cubic Ca4Te3O in Pm-3m, #221 by r2SCAN => enthalpy of formation -1.8 eV/atom
B2 FeCo, under biaxial strain of -2% in the (111) plane by EAM (force field) => energy difference ΔE with respect to the unstrained lattice 12.03 meV/atom, mean in-plane stress σ_∥ (positive = tensile) -8.721 GPa
cubic NiIrBa2O6 in Fm-3m, #225, under biaxial strain of +3% in the (001) plane by HSE06 (remark: doubtful: two programs disagree under PBEsol) => magnetic moment per atom 0.5 Bohr magnetons per atom
tetragonal Na2PH in I4mm, #107 by PBEsol => enthalpy of formation -0.3 eV/atom
tetragonal Ag2MgSr3 in P4/mmm, #123 by HISS => volume 34 A^3/atom
orthorhombic ZnPb3SeTe3 in Amm2, #38 by PBEsol => volume 31 A^3/atom
trigonal TiSi4C5 in P3m1, #156 by r2SCAN => enthalpy of formation -0.3 eV/atom
orthorhombic NbBiO4 in Cmc21, #36, under biaxial strain of -1% in the (001) plane by PBEsol0 => calculated bandgap energy 4.4 eV; vs measured: unstrained NbBiO4 (phase not stated): band gap 2.6 eV
monoclinic HgCdZn2S3Se in Pm, #6 by HSE06 => enthalpy of formation -0.7 eV/atom
Li2TiO3 in Imm2 by PBEsol => hole effective mass (harmonic mean over directions) 1.399 m0, modulus of rigidity (Hill average) 86.20 GPa, aggregate Young's modulus Y (VRH) 206.9 GPa, polycrystalline Poisson's ratio ν (Hill average) 0.200, longitudinal sound velocity v_l (polycrystalline) 8.052 km s⁻¹
KInCl3 in R3 by r2SCAN => lattice parameter along the a axis 7.572 Å, lattice constant c 19.15 Å, mass density 2.727 g/cm^3, ⟨d_NN⟩ 2.708 Å, avg. distance from K to its 6 NNs 3.203 Å
trigonal PtTiS2Se2 in P-3m1, #164, at 6 GPa by r²SCAN+D3(BJ) => near-Fermi-level density of states (DOS, window half-width ≈ 0.2 eV) 0.202 states/eV per atom
rhombohedral Ga5As4Sb in R3m, #160 by GFN1-xTB (tight binding) => wavenumber of the lowest-lying optical phonon at the Brillouin zone centre (negative if imaginary) 24.66 1/cm
rhombohedral Zn3HgMgSe5 in R3m, #160 by PBEsol => compression modulus 57 GPa
cubic PdRhAs in F-43m, #216, at the lattice parameters of RhNiAs by HSE06 => calculated bandgap energy 0.0 eV
tetragonal CuNbHf in P4/nmm, #129 by r2SCAN => enthalpy of formation -0.1 eV/atom
Ti4Cu in I4/mmm by r2SCAN => volume 16 A^3/atom
CrIr3 in R-3m by r2SCAN (remark: doubtful: two programs disagree under PBEsol) => largest local spin magnetic moment μ_spin 2.393 μB
wurtzite-kesterite SnZnAg2S4, under biaxial strain of -0.75% in the (001) plane by N12 => energy difference ΔE with respect to the unstrained lattice 0.877 meV/atom, mean in-plane stress σ_∥ (positive = tensile) -0.664 GPa
monoclinic Ga3InSb4 in Pm, #6 by SG4 => enthalpy of formation 0.0 eV/atom
Ni3Si in Pm-3m by vdW-DF-C09 => near-Fermi-level density of states (DOS, window half-width ≈ 0.2 eV) 0.554 states/eV per atom, average Fermi velocity 1.506 10⁵ m/s
rhombohedral CuNiSr2 in R3m, #160 by LDA => near-Fermi-level density of states (DOS, window half-width ≈ 0.2 eV) 0.764 states/eV per atom
ZrTi3N2S2 in P3m1 by PBEsol => volume 12 A^3/atom
orthorhombic WTaAs2 in Imm2, #44 by HSE06 (remark: doubtful: it includes the strain energy of another functional's geometry) => enthalpy of formation -0.3 eV/atom